Computed values

PBEsol run on InB4NAs4 (space group R3m, rhombohedral) finished: lowest ω_opt(Γ) (< 0 if imaginary) = 63.63 cm^-1
LDA run on Cs2SnCl2I2 (space group I4/mmm, tetragonal) finished: lowest ω_opt(Γ) (< 0 if imaginary) = 26.65 cm^-1
HSE12 run on rhombohedral Bi, -0.8% biaxial strain in the (11-20) plane finished: lowest ω_opt(Γ) (< 0 if imaginary) = 96.46 cm^-1
PET-OMAD-S (machine-learned potential) run on TiAuZnSi (space group Pmmm, orthorhombic) finished: lowest ω_opt(Γ) (< 0 if imaginary) = 88.87 cm^-1